| Compound | Symmetry | System | Theory | Remark | Result |
|---|---|---|---|---|---|
| alpha-V2O5 | Pmmn | Sb substituting for V, 1 in 8 | DFT (PBEsol) | - | unit-cell parameter a 3.575 Å; lattice constant b 11.62 Å; unit-cell edge length c 4.336 Å; avg. dopant–NN distance (5 neighbors) 1.950 Å; change in cell volume per atom 1.269 % |
| Nb2MoVS8 | Pmm2 | As substituting for S (next to 1 Mo and 2 Nb), 12.5% As | rVV10 | - | unit-cell parameter a 3.239 Å; lattice constant b 12.50 Å; unit-cell edge length c 5.755 Å; avg. dopant–NN distance (3 neighbors) 2.732 Å; change in cell volume per atom 0.832 % |
| Hg₃SeTe₂ | P3m1, #156 | - | DFT (r2SCAN) | - | unit-cell parameter a 4.561 Å; unit-cell edge length c 22.31 Å |
| Ti₂CuAl | Pmmm, #47 | - | DFT (r2SCAN) | - | unit-cell parameter a 2.870 Å; lattice constant b 3.942 Å; unit-cell edge length c 10.61 Å |
| chalcopyrite AgGaS2 | I-42d | Al substituting for Ag, 1 in 8 | DFT (r2SCAN) | - | unit-cell parameter a 5.769 Å; unit-cell edge length c 10.43 Å; avg. dopant–NN distance (4 neighbors) 2.283 Å; change in cell volume per atom 0.811 % |
| Mg₂Zn₄Se₅Te | Cm, #8 | - | DFT (r2SCAN) | - | unit-cell parameter a 21.43 Å; lattice constant b 4.130 Å; unit-cell edge length c 7.140 Å; volumetric mass density 4.636 g/cc; mean NN distance 2.495 Å; cell angle beta (conventional cell) 109.3 ° |
| ScNbGe | I4/mmm, #139 | - | DFT (r2SCAN) | - | unit-cell parameter a 3.895 Å; unit-cell edge length c 14.93 Å |
| H₄CoO₂Br₂ | C2/m, #12 | - | DFT (PBEsol) | - | unit-cell parameter a 9.023 Å; lattice constant b 8.350 Å; unit-cell edge length c 3.711 Å |
| HfZr2Ta3N6 | P3m1 | Na substituting for Ta (site 1 of 3), 1 in 12 | DFT (r2SCAN) | - | unit-cell parameter a 3.069 Å; unit-cell edge length c 16.50 Å; avg. dopant–NN distance (6 neighbors) 2.291 Å; change in cell volume per atom 0.310 % |
| Ca₂Nb₃O₈ | C2/m, #12 | - | DFT (r2SCAN) | - | unit-cell parameter a 11.70 Å; lattice constant b 6.125 Å; unit-cell edge length c 5.189 Å |
| Fe₂Bi₅O₁₂ | P1̄, #2 | - | DFT (r2SCAN) | not the ground state | unit-cell parameter a 5.857 Å; lattice constant b 6.941 Å; unit-cell edge length c 7.377 Å |
| δ′-Ti₂N | I4₁/amd, #141 | Al at the Ti position, 12.5% Al doping | DFT (r2SCAN) | - | unit-cell parameter a 4.106 Å; unit-cell edge length c 8.775 Å; avg. dopant–NN distance (3 neighbors) 2.009 Å; change in cell volume per atom -1.987 % |
| gamma-Ti₃O₅ | C2/c, #15 | Cu at the Ti position (site 2 of 2), sublattice concentration 1/12 | DFT (r2SCAN) | - | unit-cell parameter a 10.09 Å; lattice constant b 5.050 Å; unit-cell edge length c 7.104 Å; avg. dopant–NN distance (6 neighbors) 2.215 Å; change in cell volume per atom -0.153 % |
| SrHgAs₂O₇ | P1̄, #2 | N at the O position (site 4 of 7), sublattice concentration 1/28 | DFT (r2SCAN) | - | unit-cell parameter a 5.814 Å; lattice constant b 7.327 Å; unit-cell edge length c 7.582 Å; mean separation between the doped site and its nearest neighbour (NN) 1.751 Å; change in cell volume per atom 0.614 % |
| AuSnAs | P3m1, #156 | - | DFT (r2SCAN) | - | unit-cell parameter a 3.926 Å; unit-cell edge length c 4.888 Å; volumetric mass density 9.940 g/cc; mean NN distance 2.730 Å; minimum atomic pair distance r_min 2.688 Å |
| Zn₄SnGeO₈ | I4̄m2, #119 | Sb at the Zn position, sublattice concentration 1/8 | DFT (PBEsol) | - | unit-cell parameter a 6.035 Å; unit-cell edge length c 8.989 Å; avg. dopant–NN distance (6 neighbors) 2.231 Å; change in cell volume per atom 6.280 % |